Calculated properties

1. tmeda adsorbed on Ni-terminated δ-Ni2Si(100) (axes b < a < c), tmeda: tetramethylethylenediamine: rev-vdW-DF2 shortest N–Ni bond length between adsorbate and surface 2.06 Å, max. C-N bond length (adsorbate) 1.50 Å, intra-adsorbate C–C bond length 1.53 Å